Computed values

Ti5B4S3 in P-6m2, (0001)-oriented surface by DFT-PBEsol → surface energy 2.01 J/m2
MnPdGe in P-62m by DFT-r2SCAN → shear modulus 36 GPa, Young's modulus 97 GPa
dinickel nitride in P4/mmm, double counting: fixed, bands: pbesol, kelvin: 600 by PBEsol+DMFT at 600 K with a fixed double counting → magnetic ions' share of the states at the poorer edge of the gap by DMFT, taken as 0 if there is no gap or a wide band sets it 0.00 %
SrCaTiO4 in P4/nmm, compare: mixture by DFT-PBEsol → volume in PBEsol 12.80 Å³ per atom, formation energy in PBEsol -3.152 eV per atom